## extra O atom at an interstitial site near the amorphous SiO2/amorphous InGaZnO4 interface, 2.9 Å into the amorphous InGaZnO4 from interface 2, bonded to 2 O + 1 Zn at charge +2, bonded to 1 In + 1 Si + 2 Zn at charge -2
DFT-HSE06 results
remark: one site in one model; its depth differs with its charge; this method missed its lab check
Fermi-contact term A_iso for O-17, atom of highest spin density, q = -1: -45.1 MHz